PET-MAD-S 1.6 (machine-learned potential) run on monoclinic ordered Mg3Sb0.5As1.5 in Cm finished: E_f = -0.68 eV per atom
PET-OMat-S (machine-learned potential) run on monoclinic ordered TaAs0.75P0.25 in C2 finished: E_f = -0.61 eV per atom
PET-OMat-S (machine-learned potential) run on Si4Ge3C in P-43m finished: E_f = 0.20 eV per atom
AM05 run on rhombohedral K4HgP2 in R-3m finished: E_f = -0.43 eV per atom
DFT-r2SCAN run on rhombohedral Zr3TeS2 in R32 finished: E_f = -1.47 eV per atom
SevenNet-0 (machine-learned potential) run on monoclinic GeTiN2O in P2_1 finished: E_f = -1.24 eV per atom
PW91 run on monoclinic ZrTiSiGe in Pm (remark: doubtful: it includes the strain energy of another functional's geometry) finished: E_f = -0.72 eV per atom
DFT-PBEsol run on monoclinic LaTaO4 in P2/c finished: E_f = -3.31 eV per atom